Q: What does r2SCAN meta-GGA give for Nd3CuAl5 (P2/m, No. 10)?
A: The E_f is -0.48 eV/atom.

Q: What does r2SCAN meta-GGA give for Li2PO2N (Aem2)?
A: The V/N is 9.8 Å3/atom.

Task: estimate the a learned potential (on structures that it relaxed and DFT didn't) result for NaAlF4 (C2, No. 5) (ion: Na, by: vacancy, directions: 1).
Answer: vacancy-mediated Na migration barrier (MLIP) 0.16 eV

Task: estimate the r2SCAN meta-GGA result for Na2(NO3)I (P2/c, No. 13).
Answer: theoretical energy band gap 2.77 eV

Q: What does r2SCAN meta-GGA give for Na2SrCuH5 (I4/mcm, No. 140)?
A: The mass per unit volume is 3.05 g/cc, the E_hull (compound itself excluded from the hull) is -24 meV/atom and the energy of cohesion is 2.56 eV/atom.

Task: estimate the VASP (PBEsol) result for 4H-SiC, doped with 10^16.7 cm⁻³ B, grown at 1550 °C with anion share 1 and 10^−1 bar of hydrogen (remark: hydrogen from H2 or its compound with the anion, whichever gives it the lower chemical potential).
Answer: log10 hole carrier concentration (cm-3) 16.50, acceptor transition level relative to the VBM 0.160 eV and supersaturation (μ − μ_sat) -1.07 eV

Task: estimate the r2SCAN+U result for LiLa2MnO6 (R-3, No. 148).
Answer: mass per unit volume 6.33 g/cc, E_hull (compound itself excluded from the hull) 52 meV/atom and electronic DOS g(E_F) 0.51 per eV per atom

Task: estimate the r2SCAN+rVV10 result for K2PtF4 (C2/m, No. 12).
Answer: E_f -2.33 eV/atom

Task: estimate the r2SCAN meta-GGA result for the (100) surface plane of La2Ru2Al3 (I2_13, No. 199).
Answer: electron work function 2.49 eV

Q: What does optB86b-vdW give for TlBiCl6 (R3, No. 146)?
A: The mass per unit volume is 4.42 g/cc and the E_hull (compound itself excluded from the hull) is 4 meV/atom.

Task: estimate the GGA-PBE result for the (111) surface plane of Zr3In (Pm-3m, No. 221).
Answer: electron work function 4.10 eV

Task: estimate the r2SCAN+rVV10 result for LaIrGe (I4_1md, No. 109).
Answer: mass per unit volume 9.96 g/cc, energy of cohesion 6.21 eV/atom and electronic DOS g(E_F) 0.40 per eV per atom